Simulation summary

Q: What does RPBE give for Ru on the Si site at the (101) twin boundary in MnP-type NiSi (one segregated atom for every 1.01 nm² of boundary) (remark: not checked against measurements; may depend strongly on the coverage; the fracture surfaces are metastable)?
A: The Rice-Wang change in the work of separation per solute atom (negative if embrittling) (solute left where the cleavage finds it) is 0.41 eV.

Q: What does rev-vdW-DF2 give for the band of the antisymmetric N-H stretch of weakly hydrogen-bonded NH2 bonded to Hf and Si (the higher in wavenumber of 2 such; one mode per cell) at the reacting site after the step N-H* + N-HfCl3* → (N)2HfCl2* + HCl (earlier: HfCl4 binds at N-H and loses Cl as HCl) on β-Si3N4(0001) with 6.0 NH2/nm² and 6.0 NH/nm² (A_cell = 1.5 nm²) (remark: not checked against measurements; the product may have lower forms)?
A: The infrared intensity (per cell, field normal to the surface) is 6.7 km/mol.

Task: estimate the r²SCAN + transition-state theory with a kT/h prefactor result for a Si dangling bond (backed by three Si, a centre of the Pb family) near the interface of SiO2 on fully strained Si0.75Ge0.25(110) (a_∥ = a_Si) (0.9 Å into the Si0.75Ge0.25 from interface 1, total charge 0, reaction: Si• + NH3 → Si-NH2 + H) (remark: one path at one site in one model; the bonds that change differ from those named; the released atom ends up bonded, not free; the products have a lower arrangement; not checked against measurements).
Answer: log10 of the zero-point-corrected reverse rate per second (at 125 °C) 10.7 and log10 of the zero-point-corrected reverse rate per second (at 400 °C) 11.8

Task: estimate the r²SCAN-D4//ωB97X-D3(BJ) result for the gas-phase abstraction Rh(C2H4)2(acac) + O → Rh(CH3C(O)CHC(CH2)O)(C2H4)2 + OH (acac: acetylacetonate) (remark: the same calculation in ωB97M-V missed its lab check on activation energies).
Answer: activation enthalpy at 298 K (from separated reactants, triplet path) -27.5 kJ/mol

Task: estimate the r²SCAN+rVV10 result for one Mn adatom on adsorbate-free wurtzite ZnO(10-10) (remark: this method missed its lab check on metal adatoms; the adatom is metastable, as it's lower once it enters or rearranges the surface).
Answer: adsorption energy from the free atom (negative if bound) -2.391 eV

Task: estimate the RPBE//rev-vdW-DF2 result for the reaction Ni(iPr-amd)2(g) + 3 AlH3(N(CH3)3)(g) → NiAl3(s) + 2 CH3CH(CH3)NC(CH3)NC(CH3)CH3(g) + 3 N(CH3)3(g) + 11/2 H2(g) (iPr-amd: N,N'-diisopropylacetamidinate) (remark: this method missed its lab check, putting depositions too far uphill).
Answer: electronic reaction energy -2.12 eV, reaction free energy with each gas at 1 bar (200 °C) -6.80 eV, reaction free energy with each gas at 1 bar (300 °C) -7.67 eV and reaction free energy with each gas at 1 bar (400 °C) -8.55 eV

Task: estimate the RPBE//r²SCAN+rVV10 result for the reaction In-O-H* + TiCl4 → In-O-TiCl3* + HCl (next cycle's ligand exchange; following O-H* + InMe3 → O-InMe2* + CH4 and then O-InMe2* + H2O → O-InMe(OH)* + CH4 and then O-InMe(OH)* + H2O → O-In(OH)2* + CH4; the grafted In is bonded to one O and one OH of the surface) on α-cristobalite SiO2(101) surface with 4.9 single silanol groups/nm² (lateral cell size 1.63 nm²) (remark: r2SCAN+rVV10 missed its lab check on barriers; a lower path may exist; other bonds change too; the starting surface has a lower form).
Answer: activation barrier (from the adsorbed state) 0.73 eV, transition-state energy (relative to the separated reactants) 0.30 eV and reverse barrier (from the adsorbed products) 0.44 eV

Task: estimate the r²SCAN+rVV10 result for SiH3(NiPr2) adsorbed on fluorinated rutile SnO2(110) with 4.7 terminal and 4.7 bridging F per nm² (molecular adsorption, coverage 0.78 nm⁻²) (remark: not checked against measurements; the gap nearly closes, so it's sensitive to the cell and method; depends on the slab's thickness; at best metastable, as a reacted form is lower in r2SCAN+rVV10).
Answer: adsorption energy (negative if bound) -1.20 eV